{"compound": "GeBiSb3Se7", "space_group": "P3m1", "method": "DFT-LDA", "computed occupied-unoccupied gap [eV]": 0.086}
{"compound": "ordered Ge1.5Si1.5N4", "space_group": "R3", "system": "neutral N vacancy (V_N) (next to 3 Ge), cell size N_atoms = 28", "method": "HSE06 hybrid DFT", "computed occupied-unoccupied gap [eV]": 0.000, "total spin magnetic moment of the cell [μ_B]": 0.997, "largest atomic spin magnetic moment [μ_B]": 0.131}
{"compound": "LiAsF6", "space_group": "R-3", "system": "neutral F self-interstitial (F_i), cell size N_atoms = 32", "method": "LAK", "computed occupied-unoccupied gap [eV]": 3.039}
{"compound": "In5AlN6", "space_group": "P-4m2", "system": "C replacing N (C_N) (site 3 of 3), C doping level: 16.7%", "method": "GGA-PBEsol", "computed occupied-unoccupied gap [eV]": 0.000}
{"compound": "Sb2Se3", "space_group": "Pnma", "system": "neutral Se-on-Sb antisite defect (Se_Sb) (6-fold site), cell size N_atoms = 40", "method": "PBE+D3(BJ)", "computed occupied-unoccupied gap [eV]": 0.000}
{"compound": "diamond-cubic Ge", "space_group": "Fd-3m", "system": "As substituting for Ge, 6.25% As", "method": "optB88-vdW", "computed occupied-unoccupied gap [eV]": 0.000}
{"compound": "HgS", "space_group": "P6_3mc", "system": "neutral Hg vacancy (V_Hg) (site 3 of 3), cell size N_atoms = 36", "method": "GGA-PBE", "computed occupied-unoccupied gap [eV]": 0.000}
{"compound": "WSTe", "space_group": "P-6m2", "method": "HSEsol", "computed occupied-unoccupied gap [eV]": 0.180}